Compound & Case & Theory & Remark & ε(+5/+4) − E$_{VBM}$, a-InGaZnO$_4$ [eV] & ε(+4/-1) − E$_{VBM}$, a-InGaZnO$_4$ [eV] \\
\hline
N_O point defect close to the interface of amorphous SiO$_2$ on amorphous InGaZnO$_4$ & at a depth of 6.5 Å in amorphous InGaZnO$_4$ from interface 1 & TASK & one site in one model; includes a wider rearrangement of the stack; an unsure charge correction; the same calculation in HSE06 missed its lab check & 1.11 & 1.26 \\